Calculated properties

| Compound | Symmetry | Method | Remark | Largest atomic spin magnetic moment [μ_B] |
|---|---|---|---|---|
| FeBiO2S | No. 99 | HSEsol | not the ground state | 3.944 |
| Lu3Mn2C6 (lutetium manganese carbide) | No. 176 | PBE | - | 1.620 |